First-principles data

At the TM level, Ni2FeAl (Fm-3m) shows a volume of 11.4 Å^3/atom. According to r²SCAN, TaLaMg2O6 (C2/m) has an electron effective mass of 0.62 m0.